Computed values

When the transition state for the gas-phase protolysis reaction TaH$_2$F$_3$ + H$_2$ → TaH$_3$F$_2$ + HF (singlet path) is calculated with ωB97X-D3(BJ), the distance between the Ta and F atoms of the bond being broken is 2.22 Å, the Mayer bond order (MBO) of the Ta–F bond being broken is 0.39, the d(H–H) of the breaking bond is 1.15 Å, the Mayer bond order (MBO) of the H–H bond being broken is 0.26, the length of the forming Ta–H bond is 1.87 Å and the MBO of the forming Ta–H bond is 0.67.

When the gas-phase reaction TaFI$_4$ + HF → TaF$_2$I$_3$ + HI is calculated with ωB97X-D3(BJ), the Ta-F distance (new bond, first product) is 1.87 Å, the Ta-F Mayer BO (bond formed, product 1) is 1.07, the Hirshfeld atomic charge of tantalum in product 1 is 0.54 e, the H–I internuclear separation for the new bond in the second-listed product is 1.61 Å and the Mayer bond index for the H-I bond formed in the second product is 0.99.